diamond cubic Si (Fd3̄m), Au–C complex (AuSi–CSi), charge -1, C3v symmetry, local vibrational mode: the only one, 2-fold degenerate by r2SCAN → harmonic wavenumber 686 cm-1, harmonic wavenumber (64-site cell, one k-point) 687 cm-1, harmonic wavenumber (¹³C in place of ¹²C at the defect's C) 665 cm-1